HISS predicts that oxygen vacancy occupied by two hydrogen atoms in low-density amorphous InGaZnO₄ (5.53 g/cm³) (remark: a learned potential made the glass; not checked against measurements) has a standard deviation over sites of the lowest single-hop barrier (charge 0, H moves among the metals) of 0.53 eV, a standard deviation over sites of the lowest single-hop barrier (charge 0, from two H on metals to H2) of 0.41 eV and a standard deviation over sites of the lowest single-hop barrier (charge 0, from two H on metals to one H on metal and a hydroxyl) of 0.71 eV.

transition-state theory with Eckart tunneling on ωB97M-V//ωB97X-D3(BJ) gives the oxidative-addition channel of the gas-phase Ir(acac)(CO)₂ + NH₃ reaction leading to IrH(acac)(NH₂)(CO)₂ (acac: acetylacetonate) (remark: this method missed its lab check on rates; may be far slower at low pressure) a log10 of the reaction probability per collision (100 °C, high-pressure limit) of -25.3, a log10 of the reaction probability per collision (200 °C, high-pressure limit) of -20.6, a log10 of the reaction probability per collision (300 °C, high-pressure limit) of -17.6 and a log10 of the reaction probability per collision (400 °C, high-pressure limit) of -15.3.

harmonic transition-state theory on RPBE//rev-vdW-DF2 predicts that *CH₃NHCH₂CH₂ → *CH₃NHCH₂CH + *H on the Ni/Si-terminated NiSi(111) facet has a log10 of the forward rate constant in s⁻¹ (200 °C) of -3.7, a log10 of the forward rate constant in s⁻¹ (300 °C) of -0.7, a log10 of the forward rate constant in s⁻¹ (400 °C) of 1.3 and a log10 of the backward rate constant in s⁻¹ (300 °C, per site at unit coverages) of -2.7.

DFT-LDA predicts that a parallel bilayer of WS2 on MoS2 sliding from AbA BcB to AbA CaC stacking (bottom-up stacking notation, uppercase anions, strained into a commensurate 1×1 cell) (remark: not checked against measurements; the LDA lacks long-range dispersion) has an interlayer binding energy (in AbA CaC stacking) of 12.56 meV/Å².

RPBE//r²SCAN+rVV10 predicts that the reaction GaH(g) + H* → GaH2* (insertion in a surface bond) at a surface In atom on H-passivated InN(0001) (θ_H = 0.75 ML, cell area 1.30 nm²) (remark: not checked against measurements) has an adsorption energy before reaction (negative if bound) of -1.73 eV and a reaction energy (from the separated reactants to the product) of -0.63 eV.

rev-vdW-DF2//r²SCAN+rVV10 gives ClF3 adsorbed on Si(100)-(2×1), with one F on each dimer atom (coverage 0.85 per nm², intact) (remark: not checked against measurements; at best metastable, as a reacted form is lower in r2SCAN+rVV10) an adsorption energy (negative if bound) of -0.46 eV.

ωB97X-D3(BJ) gives gaseous BH2I⁺ (doublet, cation of: iodoborane) a zero-point energy of 0.523 eV.

rev-vdW-DF2 predicts that CHCCHCCH/PtSi(011), Si-terminated, axes b < a < c (remark: this method missed its lab check) has a formation energy (against CH4(g) and H2(g)) of 6.78 eV.

HSE gives trivalent Si (bonded to one Ge, one O and one Si) with added F near the interface of the HfO₂/SiO₂ gate dielectric with strained Si₀.₇₅Ge₀.₂₅(001) lattice-matched to Si (0.6 Å into Si₀.₇₅Ge₀.₂₅ from interface 1 (top (001) face of Si₀.₇₅Ge₀.₂₅, in contact with SiO₂)) (remark: one site in one model) a net spin moment (charge state 0) of 0.00 μB, a length of the F atom's shortest bond, to Si (charge state 0) of 1.601 Å and an intrinsic atomic orbital (IAO) charge of the F atom (charge state 0) of -0.54 e.

r²SCAN ΔSCF on r²SCAN+rVV10 geometries predicts that a surface Ru atom (bonded to 6 Al and 4 Ru, and to Cl of the adsorbate; 0.1 Å above the adsorbate-free surface's top heavy atom; one of 2 alike) beside reacted AlCl3 (split into AlCl2 (on Ru) and Cl (on Al and Ru)) on RuAl(110) (clean surface) (θ = 1.00 nm⁻²) (remark: its lab check passed, but had no case like this; other products may be lower) has a core-level Ru 3d5/2 binding-energy shift (relative to the substrate's own line) of -0.04 eV, an initial-state part of the Ru 3d5/2 shift (relative to the substrate's own line) of 0.10 eV and a final-state (screening) part of the Ru 3d5/2 shift (relative to the substrate's own line) of -0.14 eV.

rev-vdW-DF2 predicts that the Ga(C₄H₁₁N)H₃ crystal (C₄H₁₁N: SMILES CC(C)(C)N) (orthorhombic molecular crystal, Pnma (No. 62), Z = 4) (remark: this method missed its lab check on differences between like compounds; this functional's sublimation energies depend on the pseudopotentials) has a static sublimation energy (no vibrations) of 82.8 kJ/mol, a sublimation enthalpy at 298 K (estimated as the static energy minus 2RT) of 77.9 kJ/mol, an energy to separate the crystal into unrelaxed molecules of 88.3 kJ/mol and an energy change of a free molecule on relaxing from its shape in the crystal of -5.4 kJ/mol.

transition-state theory on ωB97M-V//r²SCAN+rVV10 gives the reaction Ge-H* + SiHCl3 → Ge-SiHCl2* + HCl on H-terminated Si₀.₅Ge₀.₅(100)-(2×1) (one H per dimer atom) (A = 1.22 nm², P = 10 Pa) (remark: r2SCAN+rVV10 missed its lab check on sticking probabilities; an upper limit; one random arrangement of the alloy; other bonds change too; with estimated vibrations) a log10 of the rate constant of the reaction from the adsorbed state in s⁻¹ (250 °C) of -6.0.